DFT results

- In-Ga-O in the amorphous phase (In:Ga at. ratio 1:1), O atom (neighbours Ga at 1.79 Å (which has 3 O), In at 2.08 Å (6 O), In at 2.15 Å (5 O); 2.95 Å from the defect) at an O vacancy (charge +1; the missing O was bonded to 1 In and 2 Ga; nearest metals In at 1.5 Å, Ga at 1.8 Å, Ga at 3.5 Å, Ga at 3.5 Å and In at 3.5 Å): r²SCAN (remark: not checked against measurements; a learned potential made the glass; this form is never the stable one in HSE06) ¹⁷O isotropic hyperfine coupling constant -20.6 MHz, ¹⁷O hyperfine tensor eigenvalue closest to zero -8.7 MHz, principal value of A(¹⁷O) with the second-largest magnitude -9.1 MHz, largest-magnitude principal value of the ¹⁷O hyperfine tensor -44.1 MHz
- gaseous GaFBr2, name: dibromofluorogallium: CCSD(T)//ωB97X-D3(BJ) (remark: not checked against measurements) IP_ad 10.95 eV, electron affinity at the fixed neutral geometry 0.64 eV, adiabatic EA 1.90 eV, negative-ion vertical detachment energy 3.17 eV
- β-N4Si3 (P6_3/m), C(Si)–O(N) center, charge -1, on the N site with 3 Si at 1.73 to 1.74 Å, atom: Si with 1 O at 1.63 Å and 3 N at 1.72 to 1.73 Å, 1.6 Å from the defect: PBEsol ΔSCF on r2SCAN geometries (remark: such values missed their lab check; the frozen core may make Si's shifts 10 to 20% too large) ΔE_B(Si 2p) relative to the perfect crystal -0.23 eV
- Al3Ti(2 1 3) slab (I4/mmm), outer planes as cut: Al/Ti/Al/Al at depths of 0.0/0.4/0.7/1.1 Å, axes: 3.8 × 3.8 × 8.6 Å: rev-vdW-DF2 (remark: not checked against measurements) work function 4.30 eV